Relaxed structures from a DFT study of these cases:
- interstitial C in Ru (P63/mmc)
- interstitial C next to a vacancy of Ru in Ru (P63/mmc)

They can include metastable forms and reference structures, such as a clean host or a free molecule. Learned potentials proposed many of the starting structures, and made any amorphous part.

A periodic cell (1 C and 216 Ru atoms), relaxed in r2SCAN:
217
Lattice="12.1703 -7.0265 0 0 -14.0531 0 0 0 -17.0541" pbc="T T T"
Ru 8.112 -17.171 -15.988
Ru 10.822 -17.174 -15.987
Ru 4.057 -14.838 -15.987
Ru 6.768 -14.832 -15.987
Ru 9.461 -14.829 -15.987
Ru 2.739 -12.472 -15.969
Ru 5.414 -12.492 -15.988
Ru 8.112 -12.499 -15.987
Ru 10.815 -12.496 -15.988
Ru 6.758 -10.151 -15.987
Ru 1.348 -10.147 -15.987
Ru 4.059 -10.145 -15.988
Ru 9.462 -10.147 -15.987
Ru 0 -7.803 -15.987
Ru 2.71 -7.803 -15.987
Ru 5.402 -7.805 -15.987
Ru 8.114 -7.812 -15.987
Ru 1.355 -5.469 -15.988
Ru 4.058 -5.472 -15.987
Ru 6.756 -5.466 -15.988
Ru 9.431 -5.445 -15.969
Ru 0 -3.163 -15.969
Ru 2.708 -3.121 -15.987
Ru 5.412 -3.125 -15.987
Ru 0 -12.389 -15.946
Ru 10.729 -7.858 -15.946
Ru 1.441 -0.832 -15.946
Ru 5.413 -15.614 -13.855
Ru 8.114 -15.613 -13.855
Ru 10.816 -15.612 -13.855
Ru 6.762 -13.273 -13.855
Ru 9.465 -13.272 -13.855
Ru 5.409 -10.93 -13.855
Ru 8.112 -10.933 -13.855
Ru 1.354 -8.585 -13.855
Ru 4.056 -8.587 -13.855
Ru 6.758 -8.588 -13.855
Ru 0 -6.245 -13.855
Ru 2.706 -6.246 -13.855
Ru 5.408 -6.247 -13.855
Ru 4.058 -3.907 -13.855
Ru 6.762 -3.904 -13.855
Ru 9.462 -17.952 -13.847
Ru 1.361 -13.267 -13.834
Ru 4.063 -13.271 -13.847
Ru 0 -10.911 -13.823
Ru 2.709 -10.925 -13.847
Ru 10.816 -10.936 -13.847
Ru 9.449 -8.597 -13.823
Ru 8.107 -6.245 -13.847
Ru 10.809 -6.24 -13.834
Ru 1.354 -3.91 -13.847
Ru 0 -1.572 -13.834
Ru 2.721 -1.571 -13.823
Ru 8.112 -17.175 -11.722
Ru 10.815 -17.172 -11.718
Ru 4.062 -14.833 -11.718
Ru 6.763 -14.834 -11.723
Ru 9.465 -14.833 -11.723
Ru 0 -12.488 -11.72
Ru 2.708 -12.489 -11.719
Ru 5.411 -12.491 -11.722
Ru 8.113 -12.493 -11.723
Ru 10.817 -12.494 -11.722
Ru 9.464 -10.155 -11.718
Ru 1.356 -10.145 -11.718
Ru 4.058 -10.148 -11.722
Ru 6.76 -10.15 -11.724
Ru 0 -7.806 -11.724
Ru 2.705 -7.806 -11.723
Ru 5.408 -7.807 -11.723
Ru 8.108 -7.806 -11.718
Ru 10.815 -7.809 -11.72
Ru 1.353 -5.467 -11.722
Ru 4.057 -5.466 -11.723
Ru 6.759 -5.465 -11.722
Ru 9.462 -5.463 -11.719
Ru 0 -3.127 -11.719
Ru 2.707 -3.128 -11.718
Ru 5.41 -3.123 -11.724
Ru 1.355 -0.782 -11.72
Ru 9.464 -17.956 -9.592
Ru 5.41 -15.615 -9.591
Ru 8.114 -15.614 -9.592
Ru 10.818 -15.613 -9.591
Ru 1.352 -13.272 -9.592
Ru 4.058 -13.271 -9.592
Ru 6.762 -13.273 -9.592
Ru 9.466 -13.272 -9.592
Ru 0 -10.93 -9.591
Ru 2.706 -10.93 -9.592
Ru 5.41 -10.93 -9.592
Ru 8.112 -10.931 -9.591
Ru 10.819 -10.932 -9.592
Ru 1.352 -8.586 -9.591
Ru 4.057 -8.588 -9.592
Ru 6.76 -8.589 -9.591
Ru 9.465 -8.588 -9.591
Ru 0 -6.247 -9.592
Ru 2.705 -6.246 -9.592
Ru 5.409 -6.246 -9.592
Ru 8.113 -6.245 -9.592
Ru 10.818 -6.246 -9.592
Ru 1.352 -3.905 -9.592
Ru 4.058 -3.904 -9.591
Ru 6.76 -3.903 -9.592
Ru 0 -1.561 -9.592
Ru 2.705 -1.562 -9.591
Ru 8.112 -17.175 -7.463
Ru 10.819 -17.174 -7.462
Ru 4.058 -14.835 -7.462
Ru 6.762 -14.834 -7.462
Ru 9.466 -14.834 -7.462
Ru 0 -12.492 -7.462
Ru 2.705 -12.491 -7.463
Ru 5.41 -12.491 -7.463
Ru 8.114 -12.492 -7.462
Ru 10.818 -12.493 -7.463
Ru 6.76 -10.15 -7.462
Ru 1.352 -10.148 -7.462
Ru 4.058 -10.149 -7.463
Ru 9.464 -10.15 -7.462
Ru 0 -7.806 -7.462
Ru 2.705 -7.807 -7.462
Ru 5.409 -7.807 -7.462
Ru 8.113 -7.808 -7.462
Ru 10.818 -7.807 -7.462
Ru 1.352 -5.467 -7.463
Ru 4.057 -5.465 -7.462
Ru 6.76 -5.464 -7.463
Ru 9.465 -5.465 -7.463
Ru 0 -3.123 -7.463
Ru 2.706 -3.123 -7.462
Ru 5.41 -3.123 -7.462
Ru 1.352 -0.781 -7.462
Ru 9.464 -17.951 -5.337
Ru 5.411 -15.615 -5.332
Ru 8.113 -15.614 -5.331
Ru 10.817 -15.613 -5.332
Ru 1.355 -13.271 -5.334
Ru 4.062 -13.273 -5.337
Ru 6.763 -13.272 -5.331
Ru 9.465 -13.273 -5.331
Ru 0 -10.926 -5.335
Ru 2.707 -10.925 -5.337
Ru 5.41 -10.93 -5.33
Ru 8.112 -10.932 -5.332
Ru 10.815 -10.935 -5.337
Ru 1.353 -8.586 -5.332
Ru 4.057 -8.587 -5.331
Ru 6.759 -8.588 -5.332
Ru 9.462 -8.59 -5.335
Ru 0 -6.247 -5.33
Ru 2.705 -6.247 -5.331
Ru 5.408 -6.246 -5.331
Ru 8.108 -6.247 -5.337
Ru 10.815 -6.244 -5.334
Ru 1.356 -3.908 -5.337
Ru 4.058 -3.905 -5.332
Ru 6.76 -3.903 -5.33
Ru 0 -1.565 -5.334
Ru 2.708 -1.564 -5.335
Ru 8.112 -17.173 -3.199
Ru 10.816 -17.17 -3.207
Ru 4.063 -14.835 -3.207
Ru 6.762 -14.833 -3.199
Ru 9.465 -14.834 -3.199
Ru 0 -12.481 -3.22
Ru 2.721 -12.482 -3.231
Ru 5.413 -12.492 -3.199
Ru 8.114 -12.493 -3.199
Ru 10.816 -12.495 -3.199
Ru 9.462 -10.154 -3.207
Ru 1.354 -10.144 -3.207
Ru 4.058 -10.146 -3.199
Ru 6.762 -10.149 -3.199
Ru 0 -7.808 -3.199
Ru 2.706 -7.807 -3.199
Ru 5.408 -7.806 -3.199
Ru 8.107 -7.808 -3.207
Ru 10.809 -7.813 -3.22
Ru 1.354 -5.468 -3.199
Ru 4.056 -5.466 -3.199
Ru 6.758 -5.465 -3.199
Ru 9.449 -5.456 -3.231
Ru 0 -3.142 -3.231
Ru 2.709 -3.128 -3.207
Ru 5.409 -3.123 -3.199
Ru 1.361 -0.786 -3.22
Ru 9.462 -17.959 -1.067
Ru 5.414 -15.614 -1.066
Ru 8.112 -15.608 -1.068
Ru 10.815 -15.61 -1.066
Ru 4.057 -13.268 -1.067
Ru 6.768 -13.275 -1.068
Ru 9.461 -13.277 -1.068
Ru 1.441 -13.221 -1.108
Ru 0 -10.89 -1.085
Ru 2.708 -10.933 -1.067
Ru 5.412 -10.928 -1.067
Ru 8.112 -10.935 -1.066
Ru 10.822 -10.932 -1.067
Ru 1.355 -8.584 -1.066
Ru 4.058 -8.581 -1.068
Ru 6.756 -8.587 -1.066
Ru 9.431 -8.608 -1.085
Ru 2.71 -6.25 -1.068
Ru 0 -6.25 -1.067
Ru 5.402 -6.248 -1.068
Ru 8.114 -6.241 -1.067
Ru 10.729 -6.195 -1.108
Ru 1.348 -3.906 -1.067
Ru 4.059 -3.908 -1.066
Ru 6.758 -3.902 -1.067
Ru 0 -1.664 -1.108
Ru 2.739 -1.581 -1.085
C 0 0 0

A periodic cell (1 C and 215 Ru atoms), relaxed in r2SCAN:
216
Lattice="12.1703 -7.0265 0 0 -14.0531 0 0 0 -17.0541" pbc="T T T"
Ru 9.479 -19.52 -15.991
Ru 8.106 -17.175 -15.988
Ru 10.783 -17.162 -16.004
Ru 4.058 -14.83 -15.991
Ru 6.765 -14.833 -15.99
Ru 9.482 -14.849 -15.989
Ru 2.746 -12.54 -16.032
Ru 5.41 -12.491 -15.99
Ru 8.114 -12.491 -15.99
Ru 10.813 -12.485 -15.988
Ru 12.168 -10.156 -15.988
Ru 1.331 -10.089 -16.032
Ru 4.081 -10.135 -16.005
Ru 6.764 -10.147 -15.989
Ru 9.483 -10.127 -15.988
Ru 0.004 -7.808 -15.991
Ru 2.706 -7.807 -15.99
Ru 5.413 -7.807 -15.989
Ru 8.111 -7.809 -15.989
Ru 10.823 -7.795 -15.991
Ru 1.354 -5.462 -15.99
Ru 4.057 -5.465 -15.99
Ru 6.789 -5.461 -15.988
Ru 2.699 -3.102 -15.989
Ru 5.412 -3.131 -15.988
Ru 1.347 -0.818 -16.004
C 1.157 -11.824 -15.107
Ru 9.473 -17.959 -13.864
Ru 2.7 -15.609 -13.852
Ru 5.409 -15.619 -13.856
Ru 8.114 -15.614 -13.854
Ru 10.821 -15.621 -13.852
Ru 6.762 -13.272 -13.857
Ru 9.464 -13.268 -13.859
Ru 12.167 -13.27 -13.856
Ru 2.724 -10.919 -13.861
Ru 5.401 -10.93 -13.861
Ru 8.12 -10.931 -13.859
Ru 10.815 -10.931 -13.853
Ru 4.053 -8.595 -13.861
Ru 6.76 -8.589 -13.854
Ru 9.463 -8.587 -13.856
Ru 2.705 -6.245 -13.857
Ru 5.412 -6.24 -13.859
Ru 8.113 -6.249 -13.856
Ru 10.816 -6.247 -13.851
Ru 1.353 -3.904 -13.854
Ru 4.059 -3.907 -13.859
Ru 6.759 -3.906 -13.853
Ru 0.001 -1.554 -13.864
Ru 12.117 -17.942 -13.841
Ru 1.339 -13.326 -13.841
Ru 4.08 -13.286 -13.846
Ru 1.352 -8.561 -13.846
Ru 12.158 -19.525 -11.714
Ru 8.11 -17.18 -11.727
Ru 10.797 -17.169 -11.691
Ru 4.057 -14.837 -11.72
Ru 6.76 -14.835 -11.724
Ru 9.465 -14.832 -11.724
Ru 12.168 -14.832 -11.72
Ru 2.706 -12.499 -11.714
Ru 5.41 -12.493 -11.721
Ru 8.11 -12.491 -11.726
Ru 10.815 -12.493 -11.724
Ru 4.056 -10.15 -11.716
Ru 6.759 -10.152 -11.727
Ru 9.464 -10.151 -11.724
Ru 12.165 -10.15 -11.727
Ru 1.347 -10.144 -11.714
Ru 2.704 -7.806 -11.721
Ru 5.406 -7.808 -11.727
Ru 8.112 -7.808 -11.726
Ru 10.818 -7.808 -11.726
Ru 1.351 -5.466 -11.724
Ru 4.056 -5.468 -11.726
Ru 6.76 -5.466 -11.724
Ru 9.465 -5.465 -11.726
Ru 2.706 -3.125 -11.724
Ru 5.406 -3.125 -11.724
Ru 1.348 -0.802 -11.691
Ru 9.461 -17.961 -9.592
Ru 12.165 -17.956 -9.595
Ru 5.408 -15.616 -9.592
Ru 8.112 -15.616 -9.593
Ru 10.814 -15.61 -9.587
Ru 1.35 -13.277 -9.595
Ru 4.057 -13.273 -9.588
Ru 6.761 -13.273 -9.593
Ru 9.464 -13.272 -9.592
Ru 12.169 -13.272 -9.592
Ru 2.703 -10.931 -9.602
Ru 5.408 -10.931 -9.593
Ru 8.111 -10.93 -9.593
Ru 10.816 -10.931 -9.593
Ru 1.352 -8.587 -9.588
Ru 4.056 -8.589 -9.593
Ru 6.76 -8.589 -9.594
Ru 9.465 -8.59 -9.593
Ru 12.164 -8.59 -9.592
Ru 2.703 -6.246 -9.593
Ru 5.408 -6.248 -9.593
Ru 8.112 -6.246 -9.593
Ru 10.813 -6.249 -9.59
Ru 1.35 -3.904 -9.593
Ru 4.056 -3.906 -9.592
Ru 6.759 -3.905 -9.593
Ru 2.706 -1.567 -9.587
Ru 8.114 -17.178 -7.459
Ru 10.817 -17.177 -7.458
Ru 4.058 -14.834 -7.461
Ru 6.762 -14.835 -7.461
Ru 9.465 -14.834 -7.46
Ru 0 -12.492 -7.461
Ru 2.703 -12.492 -7.464
Ru 5.408 -12.492 -7.462
Ru 8.113 -12.491 -7.462
Ru 10.818 -12.491 -7.461
Ru 1.351 -10.151 -7.464
Ru 4.053 -10.152 -7.461
Ru 6.76 -10.149 -7.462
Ru 9.465 -10.148 -7.461
Ru 0 -7.806 -7.461
Ru 2.704 -7.807 -7.462
Ru 5.409 -7.809 -7.462
Ru 8.113 -7.808 -7.461
Ru 10.817 -7.807 -7.463
Ru 1.351 -5.464 -7.461
Ru 4.057 -5.466 -7.462
Ru 6.762 -5.466 -7.461
Ru 9.466 -5.466 -7.463
Ru -0.001 -3.122 -7.459
Ru 2.704 -3.124 -7.46
Ru 5.409 -3.123 -7.461
Ru 1.351 -0.781 -7.458
Ru 10.82 -20.298 -5.325
Ru 9.468 -17.957 -5.317
Ru 5.411 -15.615 -5.332
Ru 8.115 -15.615 -5.329
Ru 10.817 -15.614 -5.331
Ru 1.352 -13.272 -5.329
Ru 4.058 -13.271 -5.33
Ru 6.763 -13.273 -5.332
Ru 9.467 -13.272 -5.331
Ru 0 -10.931 -5.329
Ru 2.703 -10.931 -5.321
Ru 5.409 -10.929 -5.331
Ru 8.113 -10.929 -5.331
Ru 10.818 -10.928 -5.328
Ru 1.353 -8.588 -5.33
Ru 4.058 -8.589 -5.331
Ru 6.763 -8.587 -5.33
Ru 9.467 -8.587 -5.329
Ru 0.001 -6.244 -5.332
Ru 2.705 -6.244 -5.332
Ru 5.41 -6.246 -5.331
Ru 8.115 -6.245 -5.329
Ru 1.352 -3.902 -5.329
Ru 4.058 -3.903 -5.331
Ru 6.763 -3.905 -5.328
Ru 0 -1.559 -5.317
Ru 2.704 -1.562 -5.331
Ru 8.115 -17.176 -3.195
Ru 10.822 -17.175 -3.193
Ru 1.355 -14.831 -3.193
Ru 4.06 -14.838 -3.202
Ru 6.763 -14.833 -3.2
Ru 9.466 -14.832 -3.2
Ru 12.168 -14.829 -3.202
Ru 0 -12.491 -3.19
Ru 2.705 -12.496 -3.197
Ru 5.415 -12.49 -3.204
Ru 8.114 -12.49 -3.198
Ru 10.819 -12.49 -3.2
Ru 1.348 -10.147 -3.197
Ru 4.06 -10.148 -3.199
Ru 6.764 -10.148 -3.201
Ru 9.468 -10.147 -3.198
Ru 2.709 -7.803 -3.204
Ru 5.411 -7.805 -3.201
Ru 8.116 -7.806 -3.194
Ru 10.818 -7.8 -3.192
Ru 1.354 -5.464 -3.2
Ru 4.058 -5.465 -3.198
Ru 6.765 -5.464 -3.198
Ru 9.472 -5.469 -3.192
Ru 0 -3.121 -3.195
Ru 2.706 -3.123 -3.2
Ru 5.411 -3.123 -3.2
Ru 10.855 -20.278 -1.058
Ru 9.468 -17.961 -1.061
Ru 12.155 -17.98 -1.083
Ru 2.711 -15.617 -1.076
Ru 5.412 -15.617 -1.067
Ru 8.117 -15.614 -1.069
Ru 10.82 -15.608 -1.076
Ru 1.324 -13.274 -1.083
Ru 4.074 -13.278 -1.088
Ru 6.764 -13.271 -1.067
Ru 9.468 -13.272 -1.064
Ru 2.704 -10.93 -1.089
Ru 5.415 -10.929 -1.073
Ru 8.12 -10.926 -1.064
Ru 10.819 -10.929 -1.069
Ru 1.356 -8.57 -1.088
Ru 4.061 -8.583 -1.073
Ru 6.761 -8.588 -1.068
Ru 9.463 -8.586 -1.067
Ru 12.168 -8.584 -1.061
Ru -0.001 -6.242 -1.067
Ru 2.707 -6.244 -1.067
Ru 5.416 -6.242 -1.064
Ru 8.114 -6.25 -1.067
Ru 1.354 -3.901 -1.069
Ru 4.058 -3.902 -1.064
Ru 6.763 -3.903 -1.069
